First-principles data

gaseous IrS⁺, quintet, cation of: iridium monosulfide by ωB97X-D3(BJ) -> r(Ir-S) 2.077 Å